Relaxed structures from a DFT study of AlH3(N(CH3)3) adsorbed on Al-terminated Al3Ta(110) precovered with 5.7 I per nm²

They can include metastable forms and reference structures, such as a clean host or a free molecule. Learned potentials proposed many of the starting structures, and made any amorphous part.

A slab (Al67C3H12I8NTa18), relaxed in rev-vdW-DF2 with the first 48 atoms held:
109
Lattice="10.8783 0 0 -2.7196 12.8247 0 0 0 30" pbc="T T F"
Al 1.36 2.138 6
Al 4.079 2.138 6
Al 6.799 2.138 6
Al 9.518 2.138 6
Al -1.36 6.412 6
Al 1.36 6.412 6
Al 4.079 6.412 6
Al 6.799 6.412 6
Al -1.36 10.687 6
Al 1.36 10.687 6
Al 4.079 10.687 6
Al 6.799 10.687 6
Al 0 0 7.36
Ta 2.72 0 7.36
Al 5.439 0 7.36
Ta 8.159 0 7.36
Ta 0 4.275 7.36
Al 2.72 4.275 7.36
Ta 5.439 4.275 7.36
Al 8.159 4.275 7.36
Al 0 8.55 7.36
Ta 2.72 8.55 7.36
Al 5.439 8.55 7.36
Ta 8.159 8.55 7.36
Al 1.36 2.138 8.72
Al 4.079 2.138 8.72
Al 6.799 2.138 8.72
Al 9.518 2.138 8.72
Al -1.36 6.412 8.72
Al 1.36 6.412 8.72
Al 4.079 6.412 8.72
Al 6.799 6.412 8.72
Al -1.36 10.687 8.72
Al 1.36 10.687 8.72
Al 4.079 10.687 8.72
Al 6.799 10.687 8.72
Ta 0 0 10.079
Al 2.72 0 10.079
Ta 5.439 0 10.079
Al 8.159 0 10.079
Al 0 4.275 10.079
Ta 2.72 4.275 10.079
Al 5.439 4.275 10.079
Ta 8.159 4.275 10.079
Ta 0 8.55 10.079
Al 2.72 8.55 10.079
Ta 5.439 8.55 10.079
Al 8.159 8.55 10.079
Al 1.358 2.118 11.404
Al 4.077 2.141 11.41
Al 6.821 2.145 11.417
Al 9.526 2.127 11.408
Al 1.361 6.425 11.401
Al 4.078 6.421 11.434
Al 6.802 6.413 11.417
Al 1.363 10.688 11.428
Al 4.076 10.679 11.444
Al 6.786 10.675 11.416
Al 9.514 6.413 11.465
Al -1.358 10.68 11.458
Ta 2.718 0.009 12.717
Ta 0.014 4.242 12.718
Ta 8.138 8.554 12.723
Ta 5.45 12.816 12.714
Ta 5.475 4.261 12.822
Al 5.446 0.033 12.95
Al 2.724 4.219 12.937
Ta 2.708 8.588 12.905
Al 8.2 4.287 13.049
Al -0.04 8.58 13.021
Al 5.431 8.562 12.996
Al -2.709 12.779 12.984
Al 1.255 6.333 14.019
Al 1.364 2.08 14.093
Al 4.058 2.084 14.107
Al 6.866 2.054 14.115
Al 9.538 2.106 14.095
Al 6.842 6.481 14.1
Al 6.84 10.687 14.111
Al 1.305 10.817 14.141
Al 4.065 6.264 14.161
Al 9.494 6.434 14.248
Al 4.101 10.826 14.228
Al -1.365 10.674 14.256
H 5.631 4.237 14.663
H 3.628 5.19 15.631
H 3.987 2.652 15.752
I 2.47 7.97 15.925
Al 4.768 4.109 16.262
I 0.024 1.661 16.516
I 5.749 10.364 16.522
I 2.237 11.781 16.467
I -0.898 6.016 16.806
I 6.165 6.478 16.805
I -1.282 10.288 16.832
I 6.961 2.555 16.876
H 1.933 4.215 17.228
H 2.936 2.014 17.565
H 2.73 5.667 17.904
N 3.834 3.863 18.13
C 2.539 4.598 18.06
H 4.489 1.861 18.435
C 3.547 2.42 18.378
H 1.979 4.456 18.999
H 4.759 5.464 19.178
H 2.996 2.32 19.327
H 5.6 3.89 19.312
C 4.619 4.382 19.281
H 4.075 4.173 20.216

A slab (Al67C3H12I8NTa18), relaxed in rev-vdW-DF2 with the first 48 atoms held:
109
Lattice="10.8783 0 0 -2.7196 12.8247 0 0 0 30" pbc="T T F"
Al 1.36 2.138 6
Al 4.079 2.138 6
Al 6.799 2.138 6
Al 9.518 2.138 6
Al -1.36 6.412 6
Al 1.36 6.412 6
Al 4.079 6.412 6
Al 6.799 6.412 6
Al -1.36 10.687 6
Al 1.36 10.687 6
Al 4.079 10.687 6
Al 6.799 10.687 6
Al 0 0 7.36
Ta 2.72 0 7.36
Al 5.439 0 7.36
Ta 8.159 0 7.36
Ta 0 4.275 7.36
Al 2.72 4.275 7.36
Ta 5.439 4.275 7.36
Al 8.159 4.275 7.36
Al 0 8.55 7.36
Ta 2.72 8.55 7.36
Al 5.439 8.55 7.36
Ta 8.159 8.55 7.36
Al 1.36 2.138 8.72
Al 4.079 2.138 8.72
Al 6.799 2.138 8.72
Al 9.518 2.138 8.72
Al -1.36 6.412 8.72
Al 1.36 6.412 8.72
Al 4.079 6.412 8.72
Al 6.799 6.412 8.72
Al -1.36 10.687 8.72
Al 1.36 10.687 8.72
Al 4.079 10.687 8.72
Al 6.799 10.687 8.72
Ta 0 0 10.079
Al 2.72 0 10.079
Ta 5.439 0 10.079
Al 8.159 0 10.079
Al 0 4.275 10.079
Ta 2.72 4.275 10.079
Al 5.439 4.275 10.079
Ta 8.159 4.275 10.079
Ta 0 8.55 10.079
Al 2.72 8.55 10.079
Ta 5.439 8.55 10.079
Al 8.159 8.55 10.079
Al 4.076 2.133 11.433
Al 6.805 2.123 11.38
Al 9.517 2.131 11.408
Al -1.354 6.432 11.406
Al 1.36 6.426 11.416
Al 4.064 6.408 11.428
Al 6.808 6.416 11.414
Al 1.372 10.697 11.424
Al 4.083 10.691 11.44
Al 6.793 10.687 11.417
Al 1.359 2.135 11.451
Al -1.36 10.695 11.456
Ta -0.006 4.306 12.715
Ta 2.715 8.561 12.722
Ta 8.167 8.556 12.718
Ta 0.01 12.821 12.729
Ta 5.418 4.3 12.849
Al 5.452 8.529 12.922
Ta 5.442 12.784 12.876
Al 2.687 4.248 13.033
Al 8.166 4.323 13.003
Al -0.004 8.591 12.992
Al -2.689 12.803 13.026
Al 2.707 12.789 12.972
Al 6.73 2.205 13.986
Al 9.628 2.245 14.045
Al 1.363 6.422 14.12
Al -1.337 6.462 14.092
Al 4.048 6.533 14.117
Al 6.889 6.481 14.121
Al 6.857 10.595 14.13
Al 1.331 10.684 14.138
Al 1.408 2.102 14.206
Al 4.046 2.072 14.151
Al 4.044 10.565 14.23
Al -1.346 10.695 14.251
H 5.072 4.63 14.636
H 4.433 6.608 15.773
I 8.055 0.847 15.879
H 2.837 4.83 15.876
I 5.732 9.788 16.444
Al 4.323 4.997 16.518
I -0.054 6.939 16.513
I 2.229 11.202 16.583
I 0.623 2.307 16.719
I 7.042 5.585 16.798
I -1.568 10.988 16.83
I 4.572 2.317 16.984
H 2.832 7.321 17.593
H 1.767 5.117 17.977
H 4.519 7.582 18.129
N 3.789 5.61 18.426
C 3.572 7.083 18.369
C 2.501 4.941 18.771
H 2.668 3.862 18.869
H 5.69 5.871 19.34
H 3.2 7.442 19.343
H 4.985 4.234 19.513
C 4.765 5.309 19.507
H 2.125 5.349 19.724
H 4.329 5.599 20.477

A slab (Al67C3H12I8NTa18), relaxed in rev-vdW-DF2 with the first 48 atoms held:
109
Lattice="10.8783 0 0 -2.7196 12.8247 0 0 0 30" pbc="T T F"
Al 1.36 2.138 6
Al 4.079 2.138 6
Al 6.799 2.138 6
Al 9.518 2.138 6
Al -1.36 6.412 6
Al 1.36 6.412 6
Al 4.079 6.412 6
Al 6.799 6.412 6
Al -1.36 10.687 6
Al 1.36 10.687 6
Al 4.079 10.687 6
Al 6.799 10.687 6
Al 0 0 7.36
Ta 2.72 0 7.36
Al 5.439 0 7.36
Ta 8.159 0 7.36
Ta 0 4.275 7.36
Al 2.72 4.275 7.36
Ta 5.439 4.275 7.36
Al 8.159 4.275 7.36
Al 0 8.55 7.36
Ta 2.72 8.55 7.36
Al 5.439 8.55 7.36
Ta 8.159 8.55 7.36
Al 1.36 2.138 8.72
Al 4.079 2.138 8.72
Al 6.799 2.138 8.72
Al 9.518 2.138 8.72
Al -1.36 6.412 8.72
Al 1.36 6.412 8.72
Al 4.079 6.412 8.72
Al 6.799 6.412 8.72
Al -1.36 10.687 8.72
Al 1.36 10.687 8.72
Al 4.079 10.687 8.72
Al 6.799 10.687 8.72
Ta 0 0 10.079
Al 2.72 0 10.079
Ta 5.439 0 10.079
Al 8.159 0 10.079
Al 0 4.275 10.079
Ta 2.72 4.275 10.079
Al 5.439 4.275 10.079
Ta 8.159 4.275 10.079
Ta 0 8.55 10.079
Al 2.72 8.55 10.079
Ta 5.439 8.55 10.079
Al 8.159 8.55 10.079
Al 1.358 2.12 11.402
Al 4.072 2.141 11.434
Al 6.808 2.142 11.409
Al 9.513 2.126 11.395
Al -1.36 6.419 11.414
Al 1.354 6.423 11.395
Al 6.801 6.395 11.421
Al 4.082 10.688 11.376
Al 6.795 10.687 11.398
Al 4.072 6.414 11.454
Al -1.359 10.683 11.455
Al 1.359 10.683 11.458
Ta 2.707 0.006 12.723
Ta -0.012 4.252 12.698
Ta 8.152 8.526 12.713
Ta 8.17 0.012 12.85
Ta 5.462 4.263 12.836
Ta 2.703 8.541 12.894
Al 5.433 8.502 12.929
Al 5.417 0.045 12.995
Al 2.704 4.222 12.977
Al 8.178 4.299 13.021
Al -2.7 12.798 12.971
Al -0.019 8.591 13.064
Al 6.926 10.544 14.013
Al 3.982 10.671 13.97
Al 1.368 2.102 14.08
Al 4.03 2.102 14.15
Al 6.826 2.126 14.103
Al 9.559 2.185 14.075
Al 1.273 6.311 14.057
Al 9.475 6.431 14.102
Al 6.82 6.457 14.134
Al 4.029 6.259 14.202
Al -1.341 10.695 14.241
Al 1.302 10.85 14.224
H 5.666 4.177 14.679
H 4.026 2.671 15.806
H 3.772 5.262 15.792
I 5.496 11.837 15.866
I 3.366 8.295 15.971
Al 4.86 4.105 16.326
I 0.054 1.869 16.535
I -0.112 6.531 16.518
I 1.778 11.649 16.711
I -1.889 10.385 16.797
I 6.973 2.428 16.879
I 6.63 6.284 16.895
H 2.068 4.296 17.366
H 2.986 2.071 17.676
H 2.929 5.725 18.011
N 3.971 3.881 18.224
C 2.704 4.663 18.182
H 4.549 1.851 18.508
C 3.631 2.45 18.476
H 2.163 4.547 19.136
H 4.985 5.445 19.242
H 3.101 2.368 19.439
H 5.759 3.837 19.369
C 4.8 4.37 19.356
H 4.268 4.189 20.304

A slab (Al67C3H12I8NTa18), relaxed in rev-vdW-DF2 with the first 48 atoms held:
109
Lattice="10.8783 0 0 -2.7196 12.8247 0 0 0 30" pbc="T T F"
Al 1.36 2.138 6
Al 4.079 2.138 6
Al 6.799 2.138 6
Al 9.518 2.138 6
Al -1.36 6.412 6
Al 1.36 6.412 6
Al 4.079 6.412 6
Al 6.799 6.412 6
Al -1.36 10.687 6
Al 1.36 10.687 6
Al 4.079 10.687 6
Al 6.799 10.687 6
Al 0 0 7.36
Ta 2.72 0 7.36
Al 5.439 0 7.36
Ta 8.159 0 7.36
Ta 0 4.275 7.36
Al 2.72 4.275 7.36
Ta 5.439 4.275 7.36
Al 8.159 4.275 7.36
Al 0 8.55 7.36
Ta 2.72 8.55 7.36
Al 5.439 8.55 7.36
Ta 8.159 8.55 7.36
Al 1.36 2.138 8.72
Al 4.079 2.138 8.72
Al 6.799 2.138 8.72
Al 9.518 2.138 8.72
Al -1.36 6.412 8.72
Al 1.36 6.412 8.72
Al 4.079 6.412 8.72
Al 6.799 6.412 8.72
Al -1.36 10.687 8.72
Al 1.36 10.687 8.72
Al 4.079 10.687 8.72
Al 6.799 10.687 8.72
Ta 0 0 10.079
Al 2.72 0 10.079
Ta 5.439 0 10.079
Al 8.159 0 10.079
Al 0 4.275 10.079
Ta 2.72 4.275 10.079
Al 5.439 4.275 10.079
Ta 8.159 4.275 10.079
Ta 0 8.55 10.079
Al 2.72 8.55 10.079
Ta 5.439 8.55 10.079
Al 8.159 8.55 10.079
Al 1.362 2.135 11.415
Al 4.064 2.147 11.42
Al 6.803 2.136 11.422
Al 9.523 2.125 11.408
Al 4.074 6.415 11.432
Al 6.804 6.4 11.401
Al 9.513 6.405 11.41
Al -1.348 10.675 11.444
Al 1.375 10.696 11.419
Al 4.081 10.693 11.447
Al 6.785 10.675 11.414
Al 1.358 6.425 11.465
Ta -0.006 4.276 12.727
Ta 8.16 8.546 12.718
Ta 2.734 8.588 12.736
Ta -0.006 12.816 12.711
Ta 5.446 12.821 12.734
Ta 5.415 4.265 12.87
Al 8.161 4.268 12.98
Al 0.004 8.584 13.027
Al 5.446 8.569 12.982
Al -2.713 12.801 12.983
Al 2.727 12.817 12.958
Al 2.688 4.304 13.101
Al 4.021 2.021 14.091
Al 1.348 2.122 14.11
Al 6.848 2.082 14.146
Al 9.519 2.126 14.086
Al -1.29 6.41 14.1
Al 6.803 6.443 14.09
Al 4.059 6.491 14.149
Al 1.341 10.709 14.136
Al 6.833 10.695 14.121
Al 1.388 6.458 14.239
Al -1.351 10.72 14.236
Al 4.092 10.701 14.256
H 5.21 4.114 14.711
H 4.223 2.035 15.771
H 2.761 3.938 15.815
I 8.222 6.295 16.404
I -0.142 1.769 16.511
Al 4.226 3.65 16.459
I 5.84 10.019 16.492
I 2.388 11.476 16.477
I 0.946 7.148 16.724
I -1.327 10.699 16.839
I 6.857 2.616 16.865
I 4.603 6.303 16.959
H 2.65 1.404 17.621
H 1.629 3.666 17.856
H 4.314 1.137 18.215
C 3.373 1.669 18.403
N 3.624 3.139 18.389
C 2.344 3.857 18.663
H 2.535 4.936 18.715
H 2.967 1.371 19.384
H 5.496 2.888 19.365
C 4.575 3.47 19.482
H 4.812 4.541 19.453
H 1.929 3.505 19.621
H 4.112 3.224 20.452

A slab (Al67C3H12I8NTa18), relaxed in rev-vdW-DF2 with the first 48 atoms held:
109
Lattice="10.8783 0 0 -2.7196 12.8247 0 0 0 30" pbc="T T F"
Al 1.36 2.138 6
Al 4.079 2.138 6
Al 6.799 2.138 6
Al 9.518 2.138 6
Al -1.36 6.412 6
Al 1.36 6.412 6
Al 4.079 6.412 6
Al 6.799 6.412 6
Al -1.36 10.687 6
Al 1.36 10.687 6
Al 4.079 10.687 6
Al 6.799 10.687 6
Al 0 0 7.36
Ta 2.72 0 7.36
Al 5.439 0 7.36
Ta 8.159 0 7.36
Ta 0 4.275 7.36
Al 2.72 4.275 7.36
Ta 5.439 4.275 7.36
Al 8.159 4.275 7.36
Al 0 8.55 7.36
Ta 2.72 8.55 7.36
Al 5.439 8.55 7.36
Ta 8.159 8.55 7.36
Al 1.36 2.138 8.72
Al 4.079 2.138 8.72
Al 6.799 2.138 8.72
Al 9.518 2.138 8.72
Al -1.36 6.412 8.72
Al 1.36 6.412 8.72
Al 4.079 6.412 8.72
Al 6.799 6.412 8.72
Al -1.36 10.687 8.72
Al 1.36 10.687 8.72
Al 4.079 10.687 8.72
Al 6.799 10.687 8.72
Ta 0 0 10.079
Al 2.72 0 10.079
Ta 5.439 0 10.079
Al 8.159 0 10.079
Al 0 4.275 10.079
Ta 2.72 4.275 10.079
Al 5.439 4.275 10.079
Ta 8.159 4.275 10.079
Ta 0 8.55 10.079
Al 2.72 8.55 10.079
Ta 5.439 8.55 10.079
Al 8.159 8.55 10.079
Al 1.357 2.118 11.404
Al 4.077 2.141 11.409
Al 6.821 2.145 11.417
Al 9.526 2.127 11.408
Al 1.361 6.425 11.401
Al 4.078 6.421 11.434
Al 6.802 6.413 11.417
Al 1.363 10.688 11.428
Al 4.075 10.679 11.444
Al 6.785 10.674 11.416
Al 9.514 6.413 11.465
Al -1.359 10.68 11.458
Ta 2.718 0.009 12.716
Ta 0.014 4.242 12.718
Ta 8.137 8.554 12.723
Ta 5.449 12.816 12.714
Ta 5.474 4.261 12.822
Al 5.445 0.033 12.95
Al 2.723 4.219 12.937
Ta 2.707 8.588 12.906
Al 8.2 4.287 13.05
Al -0.041 8.58 13.02
Al 5.431 8.563 12.996
Al -2.71 12.779 12.984
Al 1.254 6.333 14.018
Al 1.363 2.08 14.093
Al 4.057 2.084 14.106
Al 6.865 2.054 14.116
Al 9.537 2.106 14.095
Al 6.842 6.481 14.1
Al 6.84 10.687 14.111
Al 1.305 10.818 14.141
Al 4.064 6.265 14.16
Al 9.494 6.434 14.248
Al 4.101 10.826 14.228
Al -1.366 10.674 14.256
H 5.63 4.239 14.663
H 3.626 5.193 15.628
H 3.985 2.652 15.75
I 2.466 7.972 15.926
Al 4.764 4.11 16.26
I 0.019 1.658 16.515
I 5.748 10.364 16.522
I 2.237 11.782 16.467
I -0.902 6.016 16.808
I 6.161 6.478 16.806
I -1.282 10.288 16.832
I 6.957 2.557 16.877
H 1.925 4.2 17.209
H 2.94 2.005 17.558
H 2.707 5.658 17.89
C 2.522 4.587 18.044
N 3.822 3.862 18.124
H 4.488 1.865 18.44
C 3.543 2.418 18.374
H 1.957 4.442 18.98
H 4.73 5.472 19.173
H 2.986 2.317 19.32
H 5.581 3.904 19.315
C 4.597 4.389 19.278
H 4.05 4.179 20.211

A slab (Al67C3H12I8NTa18), relaxed in rev-vdW-DF2 with the first 48 atoms held:
109
Lattice="10.8783 0 0 -2.7196 12.8247 0 0 0 30" pbc="T T F"
Al 1.36 2.138 6
Al 4.079 2.138 6
Al 6.799 2.138 6
Al 9.518 2.138 6
Al -1.36 6.412 6
Al 1.36 6.412 6
Al 4.079 6.412 6
Al 6.799 6.412 6
Al -1.36 10.687 6
Al 1.36 10.687 6
Al 4.079 10.687 6
Al 6.799 10.687 6
Al 0 0 7.36
Ta 2.72 0 7.36
Al 5.439 0 7.36
Ta 8.159 0 7.36
Ta 0 4.275 7.36
Al 2.72 4.275 7.36
Ta 5.439 4.275 7.36
Al 8.159 4.275 7.36
Al 0 8.55 7.36
Ta 2.72 8.55 7.36
Al 5.439 8.55 7.36
Ta 8.159 8.55 7.36
Al 1.36 2.138 8.72
Al 4.079 2.138 8.72
Al 6.799 2.138 8.72
Al 9.518 2.138 8.72
Al -1.36 6.412 8.72
Al 1.36 6.412 8.72
Al 4.079 6.412 8.72
Al 6.799 6.412 8.72
Al -1.36 10.687 8.72
Al 1.36 10.687 8.72
Al 4.079 10.687 8.72
Al 6.799 10.687 8.72
Ta 0 0 10.079
Al 2.72 0 10.079
Ta 5.439 0 10.079
Al 8.159 0 10.079
Al 0 4.275 10.079
Ta 2.72 4.275 10.079
Al 5.439 4.275 10.079
Ta 8.159 4.275 10.079
Ta 0 8.55 10.079
Al 2.72 8.55 10.079
Ta 5.439 8.55 10.079
Al 8.159 8.55 10.079
Al 1.364 2.141 11.421
Al 4.087 2.128 11.418
Al 6.801 2.13 11.421
Al 9.519 2.14 11.421
Al 1.35 6.423 11.427
Al 6.806 6.407 11.419
Al -1.36 10.675 11.408
Al 1.358 10.686 11.408
Al 6.793 10.669 11.409
Al 4.079 6.419 11.458
Al 9.512 6.417 11.45
Al 4.083 10.689 11.464
Ta 2.723 0.024 12.726
Ta 8.168 0.03 12.727
Ta 0.004 4.292 12.726
Ta 5.439 4.265 12.703
Ta 2.705 8.566 12.712
Al 8.162 4.248 12.946
Ta 8.15 8.515 12.891
Al 0.011 0.049 12.962
Al 5.447 0.002 12.99
Al 0.001 8.543 12.969
Al 5.404 8.542 13.013
Al 2.73 4.318 13.078
Al 6.704 10.815 14.025
Al 6.812 2.144 14.143
Al 1.37 2.168 14.137
Al 4.06 2.164 14.13
Al 9.51 2.152 14.14
Al 6.746 6.306 14.125
Al 1.402 6.441 14.123
Al 1.437 10.648 14.082
Al -1.318 10.767 14.091
Al 4.07 6.435 14.235
Al -1.326 6.308 14.259
Al 4.076 10.691 14.267
I 7.822 9.279 15.917
I 7.913 5.396 16.416
I 0.224 11.235 16.404
I -0.028 1.803 16.509
I 5.405 1.944 16.504
I 0.414 7.1 16.505
I 4.259 6.578 16.827
I 4.223 10.876 16.851
H 2.077 4.177 18.142
H 2.829 1.495 18.401
H 4.267 3.798 19.057
C 1.7 4.44 19.139
H 0.64 4.164 19.209
H 1.811 5.528 19.287
Al 2.235 1.675 19.892
H 0.634 1.542 20.019
C 3.907 4.048 20.063
N 2.469 3.699 20.168
H 4.053 5.128 20.238
H 4.473 3.472 20.806
H 3.132 1.102 21.097
C 1.966 4.055 21.516
H 0.906 3.78 21.589
H 2.079 5.138 21.692
H 2.533 3.498 22.272

A slab (Al66I8Ta18), relaxed in rev-vdW-DF2 with the first 48 atoms held:
92
Lattice="10.8783 0 0 -2.7196 12.8247 0 0 0 30" pbc="T T F"
Al 1.36 2.138 6
Al 4.079 2.138 6
Al 6.799 2.138 6
Al 9.518 2.138 6
Al -1.36 6.412 6
Al 1.36 6.412 6
Al 4.079 6.412 6
Al 6.799 6.412 6
Al -1.36 10.687 6
Al 1.36 10.687 6
Al 4.079 10.687 6
Al 6.799 10.687 6
Al 0 0 7.36
Ta 2.72 0 7.36
Al 5.439 0 7.36
Ta 8.159 0 7.36
Ta 0 4.275 7.36
Al 2.72 4.275 7.36
Ta 5.439 4.275 7.36
Al 8.159 4.275 7.36
Al 0 8.55 7.36
Ta 2.72 8.55 7.36
Al 5.439 8.55 7.36
Ta 8.159 8.55 7.36
Al 1.36 2.138 8.72
Al 4.079 2.138 8.72
Al 6.799 2.138 8.72
Al 9.518 2.138 8.72
Al -1.36 6.412 8.72
Al 1.36 6.412 8.72
Al 4.079 6.412 8.72
Al 6.799 6.412 8.72
Al -1.36 10.687 8.72
Al 1.36 10.687 8.72
Al 4.079 10.687 8.72
Al 6.799 10.687 8.72
Ta 0 0 10.079
Al 2.72 0 10.079
Ta 5.439 0 10.079
Al 8.159 0 10.079
Al 0 4.275 10.079
Ta 2.72 4.275 10.079
Al 5.439 4.275 10.079
Ta 8.159 4.275 10.079
Ta 0 8.55 10.079
Al 2.72 8.55 10.079
Ta 5.439 8.55 10.079
Al 8.159 8.55 10.079
Al 1.359 2.122 11.428
Al 4.079 2.139 11.39
Al 6.817 2.139 11.445
Al 9.532 2.12 11.417
Al 1.352 6.43 11.412
Al 4.078 6.428 11.405
Al 6.794 6.418 11.409
Al 1.37 10.692 11.419
Al 6.787 10.678 11.418
Al 9.508 6.406 11.461
Al -1.356 10.677 11.451
Al 4.079 10.684 11.455
Ta 2.732 0.002 12.726
Ta 0.005 4.245 12.716
Ta 5.437 4.255 12.73
Ta 8.137 8.544 12.713
Ta 5.455 12.822 12.727
Al 5.458 0.043 12.935
Ta 2.704 8.589 12.891
Al 2.723 4.252 13.013
Al 8.165 4.263 13.043
Al -0.041 8.557 12.99
Al 5.432 8.567 12.97
Al -2.701 12.807 12.997
Al 4.083 2.124 14.022
Al 1.278 6.285 14.032
Al 1.404 2.111 14.147
Al 9.529 2.119 14.134
Al 4.107 6.355 14.088
Al 6.858 6.448 14.087
Al 6.84 10.684 14.113
Al 1.301 10.77 14.116
Al 6.813 2.111 14.233
Al -1.372 10.668 14.242
Al 9.503 6.417 14.251
Al 4.094 10.819 14.28
I 2.199 7.917 15.921
I 5.556 6.213 16.429
I 2.263 11.667 16.413
I 0.071 1.826 16.501
I 5.753 10.241 16.494
I 6.821 2.303 16.816
I 9.537 6.091 16.82
I -1.317 10.458 16.817
